r²SCAN ΔSCF on r²SCAN+rVV10 geometries run on pristine Rh(111), surface Rh atom (bonded to H and 9 Rh; level with the adsorbate-free surface's top heavy atom; one of 2 alike) beside the adsorbed product of the step NMe2* → MeN=CH2* + H* (earlier: NMe2 is adsorbed alone), adsorbed at a surface density of 1.01 × 10¹⁴ per cm² (remark: its lab check passed, but had no case like this; the product may have lower forms) finished: Rh 3d5/2 BE (vs. EF, one-point calibration to experiment) = 306.81 eV, Rh 3d5/2 core-level shift with respect to the substrate line = -0.41 eV, Rh 3d5/2 initial-state shift vs. the substrate line = -0.46 eV, final-state relaxation term in BE(Rh 3d5/2) − BE(substrate Rh 3d5/2) = 0.05 eV